Simulation summary

DD-RSH-CAM run on Bi3SbTe6 (space group R-3m), interstitial Mn, an ordered alloy (remark: this charge state isn't settled) finished: distance from the Mn atom to its nearest neighbour, Te (charge +2) = 2.91 Å